At the HISS level, the rhombohedral BiGaO3(11-20) surface (space group R-3) (thickness t = 10.3 Å) shows an electron affinity (EA) of 2.8 eV.